dissociation of adsorbed NH₂NH into adsorbed NHNH and H on Mo/N-terminated β-Mo₂N(001) | RPBE//rev-vdW-DF2 (remark: not checked against measurements) | reaction energy (each species adsorbed separately): -0.58 eV
pristine AlN(101̄0), surface Al atom (bonded to 3 N, and to O of the adsorbate; 0.1 Å above the adsorbate-free surface's top heavy atom) beside reacted iPrOH (split into C3H7O (on Al) and H (on N)), surface coverage 1.08 nm⁻² | r2SCAN+rVV10 (remark: other products may be lower) | shortest bond length Al-N: 1.88 Å | longest bond length Al-N: 1.92 Å | bond length Al-O (to the adsorbate): 1.72 Å
the gas-phase dissociative electron attachment e⁻ + PH3 → PH2 + H⁻ | ωB97M-V//ωB97X-D3(BJ) (remark: not checked against measurements) | thermochemical threshold energy at 0 K: 2.74 eV
a-Si₃N₄ with 4.3 NH₂/nm² and 4.3 NH/nm², tetrakis(tert-butoxo)hafnium adsorbed, cell footprint 2.33 nm², gas pressure set to 10 Pa | transition-state theory on r2SCAN+rVV10 (remark: not checked against measurements; one patch of a glass that a learned potential made; the slab has a lower form) | log10 of the equilibrium fractional coverage by the intact molecule, ignoring reactions (250 °C): -6.5
single F-for-O substitution in an amorphous oxide with cation composition In:Ga:Zn = 1:1:4, at an O position whose bonds measured 1.84 and 1.88 Å to Ga and 2.02 and 2.25 Å to Zn before the defect was created | r2SCAN meta-GGA (remark: a learned potential made the glass; not checked against measurements; one site in one model; includes a lasting rearrangement of the glass) | reaction energy of filling the O vacancy (negative if favourable) (from ½F2, charge 0 when empty and +1 when filled, Fermi level at the conduction band minimum): -4.86 eV | reaction energy of filling the O vacancy (negative if favourable) (from ½F2, charge +2 when empty and +1 when filled, Fermi level at the conduction band minimum): -4.71 eV
gaseous SiH2(NCMe), NCMe: acetonitrile | PBE0-D3(BJ) | Si-H distance (centre to ligand): 1.518 Å | Si-N distance (centre to ligand): 1.882 Å | intrinsic atomic orbital charge on the central Si: 0.06 e | Bader charge on the central Si: 1.49 e
the aqueous conversion of [In(HO2)2(H2O)5]⁺ (capped octahedral, singlet, ligand bound by 2 O, protonated at O ×2) to [In(HO2)2(H2O)4]⁺ (octahedral, singlet, ligand bound by 2 O, protonated at O ×2), balanced by liquid water; ligand, in any protonation state: peroxide | LC-ωPBE-D3(BJ)/SMD//B3LYP-D4 with no outer waters (remark: not checked against measurements) | standard Gibbs energy change at 25 °C: -26.6 kJ/mol
gaseous Ge(CF3)4 | PBE0-D3(BJ) | Ge-C distance (centre to ligand): 2.005 Å | intrinsic atomic orbital charge on the central Ge: 0.71 e | Bader charge on the central Ge: 1.54 e
zincblende Ge₀.₅Si₀.₅ (#216), interstitial magnesium (Mgᵢ), ordered structure, +2 charge state, electron-phonon scattering neglected | r2SCAN + T-matrix and Boltzmann transport (remark: this method missed its lab check on dopants that give free carriers; the real, disordered material conducts heat much less well) | lattice thermal conductivity at 300 K (1e17 defects/cm³): 128 W/(m K) | lattice thermal conductivity at 300 K (1e18 defects/cm³): 127 W/(m K) | lattice thermal conductivity at 300 K (1e19 defects/cm³): 120 W/(m K) | lattice thermal conductivity at 300 K (1e20 defects/cm³): 85.8 W/(m K) | lattice thermal conductivity at 300 K (1e21 defects/cm³): 38.8 W/(m K)
cubic In₂O₃, iridium atom occupying an indium lattice site (Ir_In), Wyckoff 8a site, 6-fold coordinated by O, mean neighbour distance 2.18 Å | r2SCAN with HSE06 band edges (remark: a lower state may be missing; spin-orbit coupling matters here, and is left out; less sure for a partly filled d or f shell; the host's gap may be too narrow) | transition level above valence band (+3/+2): 0.64 eV | transition level below conduction band (+3/+2): 1.96 eV | transition level above valence band (+2/+1): 1.34 eV | transition level below conduction band (+2/+1): 1.26 eV | transition level above valence band (+1/0): 2.22 eV | transition level below conduction band (+1/0): 0.39 eV
Cu at the fcc Rh Σ7 (321)[1̄11] symmetric tilt GB, X_Rh substitutional at the GB, distance to GB plane 1.4 Å, one X atom per 0.81 nm² | r2SCAN meta-GGA (remark: this method missed its lab check) | segregation energy from a substitutional site in bulk Rh (negative if bound): -0.12 eV
the gas-phase dissociative electron attachment e⁻ + CH2FCN → CHFCN⁻ + H, parent molecule: fluoroacetonitrile | r2SCAN-D4//ωB97X-D3(BJ) (remark: not checked against measurements) | thermochemical threshold energy at 0 K: 2.20 eV
near-interface O dangling bond bonded to two Al for a-Al₂O₃ on 1L-WSe₂, 1.3 Å into the amorphous Al2O3 from interface 1, Fermi level at the VBM of monolayer WSe2, against H2 molecules | HSE06+D3(BJ) (remark: one site in one model; not checked against measurements) | formation energy from the H-passivated site (charge -1): 1.88 eV
Si-doped t-HfO₂ (P42/nmc, 9.38% Si on cation sites), no applied stress, one SQS realization with cell contents Hf₂₉Si₃O₆₄ | r2SCAN+rVV10 (remark: the tetragonal cell is distorted, and is tetragonal only on average) | mean Born effective charge of Si: 3.90 e | mean Born effective charge of Hf: 5.20 e | mean Born effective charge of O: -2.54 e
the reaction Ru(EtCp)(dmpd)* + H* → Ru(EtCp)* + Hdmpd* on Ru(0001), Hdmpd: 2,4-dimethyl-1,3-pentadiene, dmpd: 2,4-dimethylpentadienyl | harmonic transition-state theory on rev-vdW-DF2 (remark: this method missed its lab check on barriers; an adsorbed state has a lower form, perhaps behind a barrier; the path may rise further; only an estimate, as no saddle converged) | log10 of the forward rate constant in s⁻¹ (200 °C, per site at unit coverages): 1.5 | log10 of the forward rate constant in s⁻¹ (300 °C, per site at unit coverages): 3.3 | log10 of the forward rate constant in s⁻¹ (400 °C, per site at unit coverages): 4.6
isolated Cu adatom on W(100) | transition-state theory on RPBE with r2SCAN+rVV10's prefactor (remark: the same calculation in r2SCAN+rVV10 missed its lab check on barriers) | rate per path of hopping in the easiest direction (25 °C): 10000 s⁻¹ | rate per path of hopping in the easiest direction (100 °C): 520000 s⁻¹ | rate per path of hopping in the easiest direction (250 °C): 4.8e+07 s⁻¹ | rate per path of hopping in the easiest direction (400 °C): 5.8e+08 s⁻¹
In-Ga-Zn oxide (amorphous, 2:1:2 metal atomic ratio), In atom (bonded to 4 O and 1 H; to 5 O without the defect; 2.10 Å from the defect) at an O vacancy holding one H (charge +1; as H on metal; the missing O was bonded to 3 In; nearest metals In at 2.1 Å, In at 2.1 Å, In at 2.6 Å, In at 3.3 Å and Zn at 3.5 Å) | r2SCAN meta-GGA (remark: not checked against measurements; a learned potential made the glass; without the cell's charged background, about 0.2 eV higher per unit of positive charge; with the core hole its sign may differ) | initial-state In 1s binding-energy shift (relative to its element's mean in the defect-free film): 0.63 eV | initial-state In 1s binding-energy shift (relative to the same atom without the defect): 0.59 eV
gas-phase reaction [InCl2(SMe)]2 → 2 InCl2(SMe) | r2SCAN-D4//PBE0-D3(BJ) (remark: not checked against measurements) | dissociation enthalpy at 298 K: 173.1 kJ/mol
amorphous InGaO_x (In/Ga = 3/1), 54 In atoms, no defects, quench #3 | LAK on r2SCAN geometries (remark: such values missed their lab check, which had only other elements; a learned potential made the glass) | mean size of the quadrupole coupling C_Q of ¹¹⁵In (over all): 213 MHz | mean size of the quadrupole coupling C_Q of ¹¹⁵In (over the 20 bonded to 5 O): 222 MHz | mean size of the quadrupole coupling C_Q of ¹¹⁵In (over the 33 bonded to 6 O): 210 MHz
transfer of one Cl atom from adsorbed cyclo[C(CH₂CH₃)(SiCl)CHCHCHCH] to the surface, giving cyclo[C(CH₂CH₃)(Si)CHCHCHCH]*, on the silicon-terminated (111) facet of CoSi₂ | r2SCAN+rVV10//rev-vdW-DF2 (remark: not checked against measurements) | reaction energy (each species adsorbed separately): -0.13 eV
initially bare α-Al2O3(0001), after adsorbing 5.1 HBr per nm², 1.37 nm² cell | r2SCAN+rVV10 | mean Bader charge (added H bonded to 1 O): 0.62 e | mean H-O bond length (added H bonded to 1 O): 0.975 Å
dissociative attachment process e + SiCl₂I₂ → I + SiCl₂I⁻ in the gas phase | B2GP-PLYP-D3(BJ)//ωB97X-D3(BJ) (remark: not checked against measurements) | thermochemical threshold energy at 0 K: -0.01 eV
tetragonal rutile SnO₂, aluminum atom occupying a tin lattice site (Al_Sn), charge 0, spin 1/2, about C2v symmetry, nucleus: Sn with 6 O at 2.03 to 2.21 Å, 2.21 Å from the atom with the most spin, mean of 2 alike | PBEsol on HSE06 geometries | net spin on the atom (in its Voronoi cell): -0.005 electrons
a-SiCN:H with 39 at.% H (modeled as Si₃₆N₂₂C₂₈H₅₄), reaction Si-H + H2 → Si-H + H2 of one molecule with one Si-H bond, at one Si–H bond of length 1.46 Å chosen for an energetically low product, with nearest neighbours 1 H and 3 N for the attacked atom and 1 Si for the leaving atom | r2SCAN+rVV10 (remark: this method missed its lab check on reaction energies; the glass is a bond-switching model; an exchange, so it measures only a rearrangement of the glass) | free energy of reaction (each gas at 1 bar, with the by-product removed to the gas, 25 °C): -0.41 eV | free energy of reaction (each gas at 1 bar, with the by-product removed to the gas, 400 °C): -0.41 eV | free energy of reaction (each gas at 1 bar, with the by-product removed to the gas, 900 °C): -0.42 eV
Cr single atom + 2 V_Se2 (adjacent columns) in free-standing 1H-WSe₂ monolayer, adatom at its binding site | r2SCAN+rVV10 | Bader charge of Cr: 0.69 e | Hirshfeld moment of Cr: 4.04 μB | net spin moment: 4 μB | shortest Cr-W distance: 2.67 Å | shortest Cr-Se distance: 2.68 Å
fragmentation of an isolated Mo(CO)₂ molecule into Mo(CO)⁻ and CO upon electron attachment | ωB97M-V//ωB97X-D3(BJ) (remark: not checked against measurements; a ground state's spin is unsure; spin-contaminated) | thermochemical threshold energy at 0 K: 0.72 eV
Cr-doped tetragonal (P42/nmc) HfO₂ with Cr on 6.25% of cation sites and compensating vacancies on 1.56% of O sites, no applied stress, one SQS realization with cell contents Hf₃₀Cr₂O₆₃ | r2SCAN+rVV10 (remark: this method missed its lab check; the tetragonal cell is distorted, and is tetragonal only on average; functionals disagree widely) | mean static permittivity (at fixed strain): 61.2 | lowest principal static permittivity (at fixed strain): 17.6 | middle principal static permittivity (at fixed strain): 35.1 | highest principal static permittivity (at fixed strain): 130.8
amorphous Ta2O5 with 4.7 OH per nm², reaction [C6H5N]H* + HfCl4 → [C6H5N]HfCl3* + HCl at a full inhibitor layer of aniline (bound by aniline + OH* → C6H6N* + H2O; 3.9 per nm²), 1.27 nm² cell, gas at 10 Pa | transition-state theory on r2SCAN+rVV10 (remark: not checked against measurements; one patch of a glass that a learned potential made; the slab has a lower form; with estimated vibrations) | Arrhenius activation energy of the reaction from the adsorbed state (250 °C): 1.96 eV | log10 of the prefactor of the reaction from the adsorbed state in s⁻¹ (250 °C): 13.1 | log10 of the rate constant of the reaction from the adsorbed state in s⁻¹ (250 °C): -5.8 | log10 of the reverse rate constant in s⁻¹ (250 °C): 10.3 | log10 of the reaction probability per collision (250 °C): -17.3
reaction Mo(C6H6)* + O* → Mo* + cyclo[CH(O)CHCHCHCHCH]* on Mo(321) | optB88-vdW//rev-vdW-DF2 (remark: this method puts whole depositions too far uphill) | reaction energy (each species adsorbed separately): 1.66 eV
V_O–H complex near the a-HfO₂/a-InGaZn₄O₇ interface, 5.4 Å into the a-HfO₂ from interface 1 | HSE06 hybrid DFT (remark: one site in one model; the defect moves or rebonds away from this site; a lower structure may be missing; the passivant doesn't stay bonded at the defect; not checked against measurements) | passivation reaction energy (negative if exothermic) exchanging atoms with H2 molecules (Fermi level at mid-gap of amorphous InGaZn4O7): -2.40 eV
In-Ga-Zn oxide (amorphous, 5:1:3 metal atomic ratio), O atom (bonded to 4 In; 3.46 Å from the defect) at an O vacancy (charge 0; the missing O was bonded to 2 In, 1 Ga and 1 Zn; nearest metals Ga at 1.8 Å, In at 2.1 Å, In at 2.1 Å, Zn at 2.5 Å and Ga at 3.5 Å) | r2SCAN meta-GGA (remark: such values missed their lab check; a learned potential made the glass) | quadrupole coupling C_Q of ¹⁷O: -2.23 MHz | field-gradient asymmetry η: 0.72
substitutional F on the Se site in freestanding 1T-SnSe₂ monolayer | HSE06 hybrid DFT (remark: depends on the cell's size; a lower bound, as the guest's own compounds aren't counted; not checked against measurements) | formation energy when neutral (Sn-rich, with F from F2 gas): -2.77 eV | formation energy when neutral (Se-rich, with F from F2 gas): -2.17 eV